DFT results

r2SCAN meta-GGA run on amorphous InGaZnO4 (cooled at 3 K/ps), O atom (bonded to 1 In and 3 Ga at 1.91 to 2.30 Å), defect-free, quenched sample 7 (remark: such values missed their lab check; a learned potential made the glass) finished: quadrupole coupling C_Q of ¹⁷O = 2.71 MHz, field-gradient asymmetry η = 0.49